Simulation summary

Calculations on EuPd (Cmcm) with PBEsol+SOC (remark: doubtful: the average over energy may be far from the value at the Fermi level itself, and can even change the other way) yield a N(E) within ~0.2 eV of EF of 3.393 states/eV per atom.

Calculations on tetragonal Sr-Mg-Zn compound SrMg2Zn2 (I4/mmm) with rev-vdW-DF2 yield a N(E) within ~0.2 eV of EF of 0.587 states/eV per atom.

With WC, we obtain for NaCl-type mercury oxide a N(E) within ~0.2 eV of EF of 0.400 states/eV per atom and an average Fermi velocity of 3.163 10⁵ m/s.

With DFT (PBEsol), we obtain for trigonal Ca2Au2AsSb (P3m1) ((0001) biaxial strain, ε = +3%) a N(E) within ~0.2 eV of EF of 0.078 states/eV per atom, an elastic strain energy of 17.78 meV atom⁻¹ and an average in-plane stress (tensile positive) of 3.920 GPa.

With SCAN, we obtain for SrTlO3 (Pm-3m) a N(E) within ~0.2 eV of EF of 0.198 states/eV per atom.

With r2SCAN+D3(BJ), we obtain for monoclinic vanadium rhenium selenide VReSe4 (Cm) (at p = 4 GPa) a N(E) within ~0.2 eV of EF of 0.334 states/eV per atom.

With DFT (LDA), we obtain for hexagonal barium cobalt silicide BaCo2Si (P63/mmc) ((0001) biaxial strain, ε = -2.4%) a N(E) within ~0.2 eV of EF of 1.144 states/eV per atom and a maximum site-projected spin moment of 0.000 Bohr magnetons.

Calculations on rhombohedral Sc-Ir-Ga compound ScIr2Ga4 (R-3m) with DFT (PBEsol) yield a N(E) within ~0.2 eV of EF of 0.458 states/eV per atom, a Hill shear modulus of 42.81 GPa, a Hill-averaged Young's modulus of 117.5 GPa, an elastic tensor component C11 of 242.3 GPa, an elastic tensor component C12 of 149.9 GPa and an elastic tensor component C13 of 90.03 GPa.

Calculations on trigonal Ti-Mo compound Ti5Mo4 (P-3m1) with DFT (PBEsol) yield a N(E) within ~0.2 eV of EF of 1.221 states/eV per atom, a Hill shear modulus of 46.00 GPa, a Hill-averaged Young's modulus of 126.4 GPa, an elastic tensor component C11 of 232.7 GPa, an elastic tensor component C12 of 133.9 GPa and an elastic tensor component C13 of 127.3 GPa.

Calculations on monoclinic palladium niobium telluride PdNb2Te6 (C2/m) (-4.5% strain along [010], no Poisson relaxation) with r2SCAN+rVV10 yield a N(E) within ~0.2 eV of EF of 0.214 states/eV per atom, an elastic strain energy of 17.04 meV atom⁻¹ and a uniaxial stress (tension positive) of -4.852 GPa.

With hybrid DFT (HSE06), we obtain for tetragonal Sr-Ca-Zn compound Sr4CaZn (P4/mmm) a N(E) within ~0.2 eV of EF of 0.999 states/eV per atom, a Hill shear modulus of 7.54 GPa, a Hill-averaged Young's modulus of 19.34 GPa, an elastic tensor component C11 of 26.62 GPa, an elastic tensor component C12 of 6.44 GPa and an elastic tensor component C13 of 11.50 GPa.

With vdW-DF3-opt2, we obtain for tetragonal Ag-Cu-Al compound Ag4Cu3Al (I4/mmm) a N(E) within ~0.2 eV of EF of 0.298 states/eV per atom.